DFT results

Pca2_1 Hf0.5Zr0.5O2 (111) slab in vacuum (5 cation layers), polarization along the c axis, alternating Hf/Zr layers, coverage of 5 H2O per 45 Å² on each surface by one-shot HSE06 on r2SCAN+rVV10 orbitals and geometries (remark: this method missed its lab check; some molecules are loosely bound and turn easily; sensitive to the arrangement of H; the k-mesh can miss a band edge) => IE from the bulk valence band edge (P⁺ face) 5.35 eV, IE from the bulk valence band edge (P⁻ face) 7.96 eV
Pca2_1 HfO2 (001) slab in vacuum (6 cation layers), polar direction c, strained +1.5% along both in-plane directions, no surface passivation, sides designated by the polarization of the bulk-truncated slab by r2SCAN+rVV10 (remark: not checked against measurements; the film left that phase as it relaxed, and what it became depends on the search; the k-mesh can miss a band edge) => ionisation energy of the positively polarised face 7.29 eV, ionization potential of the negatively polarized surface 7.29 eV, χ (P⁺ surface) 3.09 eV, P− surface electron affinity 3.09 eV, computed band gap (counting any surface states) 4.19 eV
free-standing (110) slab of tetragonal (P42/nmc) ZrO2 with 6 cation layers, indexed in a 3.6 × 3.6 × 5.2 Å basis, double-sided NH3 adsorption, 2 per side per 26 Å² cell by r2SCAN+rVV10 (remark: not checked against measurements; it may have no barrier to the lower form; sensitive to the arrangement of H; only metastable; the k-mesh can miss a band edge) => ionization energy averaged over both surfaces 5.00 eV, mean of the top- and bottom-surface EAs 0.77 eV, computed band gap (counting any surface states) 4.23 eV